Computed values

r²SCAN+rVV10 gives AlN in the wurtzite structure ((0001) layer, 0% biaxial strain, lowest polarization-inversion path found with no constraint on the path, 48 formula units) (remark: not checked against measurements) a polarization switching barrier of 95.9 meV per formula unit.

rev-vdW-DF2 predicts that decomposition of adsorbed CC(O)CHC(CF2)O to adsorbed CHC(CF2)O and adsorbed CCO on the Cu(111) surface (remark: a lower path, on which other bonds change too, may exist) has a carbon–carbon distance in the transition structure (bond being broken) of 2.06 Å, a magnitude of the TS imaginary frequency with the slab atoms held fixed of 371 1/cm, a total net Bader charge of the adsorbed species in the TS geometry of -1.51 e and a ZPE correction to the forward barrier of -0.08 eV.

rev-vdW-DF2//r²SCAN+rVV10 gives the reaction C4H12NSi* + H2 → C4H13NSi + H* at a full inhibitor layer of bis(dimethylamino)dimethylsilane (bound by SiMe2(NMe2)2 → SiC4H12N* + C2H6N*; 1.1 per nm²) on bare TiN(100) (1.78 nm² cell) (remark: r2SCAN+rVV10 missed its lab check on layers' densities and losses; its electronic state is in doubt; other bonds change too) an activation barrier relative to the adsorbed state of 2.24 eV, a transition-state energy relative to the separated reactants of 2.22 eV, a reaction energy from the separated reactants to the adsorbed products of 0.83 eV and a gaseous product desorption energy of 1.03 eV.

DFT (PBEsol) predicts that the band of the rock of CH3 bonded to N (mixed with the antisymmetric deformation of CH3 bonded to N; N-C stretch of CH3 bonded to N; the highest in wavenumber of 3 such; one mode per cell) at the reacting site after the step O-Hf(C5H5)(NMe2)2* → O-HfH(C5H5)(NMe2)* + MeN=CH2 (earlier: HfCp(NMe2)3 binds at O-H and loses NMe2 as HNMe2) on α-cristobalite SiO2(101) surface with 4.9 single silanol groups per nm² (cell area 1.6 nm²) (remark: not checked against measurements; the product may have lower forms; rough, from few k-points) has a per-cell infrared absorption intensity summed over x and y in the surface plane of 20 km/mol.